crystal; symmetry; functional; remark; enthalpy of formation [eV/atom]; experiment
chalcopyrite CuInSe₂; I4̄2d, tetragonal; DFT (r2SCAN); -; -0.56; formation enthalpy -200 kJ/mol
MgZnGeO₄; Imma, orthorhombic; DFT (LDA); doubtful: it includes the strain energy of another functional's geometry; -2.33; -
Re3Al2Si4; C2; hybrid DFT (HSE06); doubtful: it includes the strain energy of another functional's geometry; -0.42; -
LaCo₂Si; R3̄m, rhombohedral; RPA@r²SCAN; -; -0.34; -
Ti₂Ta₅W; C2, monoclinic; SevenNet-l3i5 (machine-learned potential); -; 0.00; -
La₂YScO₆; R3, rhombohedral; SevenNet-0 (machine-learned potential); -; -3.48; -
zircon-type ScVO₄; I4₁/amd, tetragonal; optB88-vdW; -; -3.24; -
AgGaS2; P3m1; DFT (r2SCAN); -; -0.51; AgGaS2 (I-42d): formation enthalpy -302.8 kJ/mol (298 K, EMF)
MgScPtAu; F-43m; DFT (LDA); -; -0.92; -
RbK₃In₄Pb₂Sn₂; I4mm, tetragonal; MACE-MPA-0 (machine-learned potential); -; -0.22; -
K₂NaCuF₆; Fm3̄m, cubic; MS1; -; -2.41; -
Zr₂Au₃; P4/nmm, tetragonal; MACE-MPA-0 (machine-learned potential); -; -0.53; -
Mg2Ga2PN; Imma; DFT-PBEsol; -; -0.31; -
Au₂AgGa; R3̄m, rhombohedral; hybrid DFT (HSE06); -; -0.07; -
Mo₆CoCu; Pm3̄, cubic; MACE-MPA-0 (machine-learned potential); -; 0.08; -
monteponite (CdO); -; hybrid DFT (HSE06); doubtful: it includes the strain energy of another functional's geometry; -1.05; formation enthalpy -61.5 kcal/mol (monteponite, 298 K)